Simulation summary

r2SCAN+rVV10 gives C13H11N3O2 (space group Cc) an energy spacing of the two uppermost valence bands of 0.00 eV.

r2SCAN predicts that SrAg2F8 (space group I422) has an energy spacing of the two uppermost valence bands of 0.07 eV.

r2SCAN gives Cs2NaRhH6 (space group P-3m1) an energy spacing of the two uppermost valence bands of 0.00 eV.

r2SCAN gives barium tetrafluoroborate (Ba(BF4)2) (space group R-3m) an energy spacing of the two uppermost valence bands of 0.00 eV.